BLYP gives YSc2N3 in I4/mmm a lowest zone-center optical phonon frequency (negative if imaginary) of -49.70 cm-1.

PBE+D3(BJ) gives Mo2SSe2Te in P3m1 ((0001) plane strained biaxially by +1.5%) a lowest zone-center optical phonon frequency (negative if imaginary) of 31.12 cm-1.

MACE-MPA-0 (machine-learned potential) predicts that Cu3Au-type TiPt3 has a lowest zone-center optical phonon frequency (negative if imaginary) of 117.7 cm-1.

MACE-MPA-0 (machine-learned potential) gives La2TiScO6 in P4/mmm a lowest zone-center optical phonon frequency (negative if imaginary) of -114.0 cm-1.